We ran DFT (LDA) on a nanosheet of S2 Sn1 and found that its VBM depth below vacuum is 6.88 eV.
We ran rev-vdW-DF2 on a nanosheet of Bi1 Sc1 Te3 in R3m, No. 160 (2 layers) (remark: doubtful) and found that its VBM depth below vacuum is 6.00 eV.